First-principles data

Cr$_{2}$Se$_{3}$ (chromium(III) selenide) (space group P-31c) / r2SCAN with spin-orbit coupling in second variation / μ$_{orb}$ of the most magnetic atom (r2SCAN): -0.012 μ_B
Mn2Co4Ga (space group Immm) / r2SCAN meta-GGA / V/N: 11.5 Å3/atom
silver hafnium iridium oxide Ag2HfIrO5 (space group No. 12) / r2SCAN meta-GGA / E$_{form}$: -1.46 eV/atom
AgFe2SnC2O4F12 (space group C2/m), (001) surface / r2SCAN+rVV10 / specific surface energy: 0.41 J/m2
Ga$_{2}$MgMoS$_{6}$ (space group C2/c) / r2SCAN meta-GGA / magnetic moment per atom: 0.00 Bohr magnetons per atom
TlNiInI6 (space group C2/c) / r2SCAN+U / V/N: 43.7 Å3/atom
Ga$_{2}$PdSe$_{4}$ (space group Pnnm) / r2SCAN+rVV10 / V/N: 24.3 Å3/atom
Al$_{4}$Fe$_{3}$Rh (space group P4/mmm) / r2SCAN meta-GGA / E$_{form}$: -0.44 eV/atom